DFT results

BHgInTi (space group P3̄m1)
functional: DFT (r2SCAN)
total magnetic moment per atom: 0.00 μ_B/atom